Calculations on germanium replacing aluminum (7-fold site) in Al7Ag2Mg3 [R-3m, No. 166] (1 in every 28 substituted) with SevenNet-0 (machine-learned potential) yield a substitution energy of 0.2 eV.
With HSE06, we obtain for the (110) surface of Hf2MnRh [P4/mmm] (6.7 Å film) a calculated Eg of 0.0 eV.
Calculations on HfScLu3N4 [Cm, No. 8] with OFR2 (remark: doubtful: it includes the strain energy of another functional's geometry) yield a ΔEf of -1.8 eV atom⁻¹.
Calculations on Sr2Ag2ZrS5 [C2/m] with r2SCAN yield an orientationally averaged effective hole mass (harmonic average) of 0.553 m_e.
Calculations on lanthanum replacing strontium (10-fold site) in AlSr3O4F [I4/mcm, No. 140] (1 in every 12 substituted) with TASK yield a total spin magnetic moment of the cell of 0.997 Bohr magnetons and a maximum site-projected spin moment of 0.463 Bohr magnetons.
With r2SCAN, we obtain for a (001) film of NbGe (about 10 Å thick, with Mn for the outermost Nb) (remark: doubtful) a work function Φ of 4.3 eV.
With r2SCAN+rVV10, we obtain for Pd3B2 [R-3c, No. 167] (remark: doubtful: it includes the strain energy of another functional's geometry) a ΔEf of -0.2 eV atom⁻¹.
With rigid-ion Morse (force field), we obtain for ZrCaSi2O7 [C2, No. 5] a VRH shear modulus G of 61.09 GPa, a Young's modulus (Voigt–Reuss–Hill average) of 162.5 GPa, a νH of 0.330, an aggregate compressional wave velocity VP of 8.198 km s⁻¹, a polycrystalline shear wave velocity of 4.126 km s⁻¹ and a Debye temperature (elastic) of 592.0 K.
Calculations on the (11-20) surface of ScAu2Zn2Ga [P-3m1] (8.9 Å film) with HSE06 yield a calculated Eg of 0.0 eV.
Calculations on the (10-10) surface plane of GaAu2Mg [P6_3/mmc, No. 194] (d_slab = 3.8 Å) with PBEsol (remark: doubtful) yield a density of states within about 0.2 eV of the Fermi energy of 0.353 states/eV per atom.
Calculations on neutral iron on the barium site in TaFeBa2O6 [P4/mmm, No. 123] (30-atom supercell, referenced to the pure elements) with AM05 (remark: not the ground state; doubtful: it includes the strain energy of another functional's geometry) yield an E_form of 6.4 eV.
Calculations on the (11-20) surface plane of HfRb2F6 [P-3m1, No. 164] (d_slab = 6.1 Å) with N12-SX yield a calculated lowest direct bandgap of 7.976 eV.
With PBEsol, we obtain for the (110) surface plane of Ti3PN [Cmcm, No. 63] (d_slab = 9.1 Å) a calculated Eg of 0.0 eV.
Calculations on lead replacing arsenic in TiHfAsP [P-3m1, No. 164] (1 in every 8 substituted) with PET-OMat-S (machine-learned potential) yield a substitution energy of 2.4 eV.
Calculations on Al2GaRu3 [Cmmm, No. 65] with r2SCAN+SOC yield a cell volume per atom of 13 Å³/atom.
With r2SCAN+rVV10, we obtain for the (100) surface plane of RuO2 [C2/m, No. 12] (d_slab = 13.8 Å) a specific surface energy of 1.5 J/m².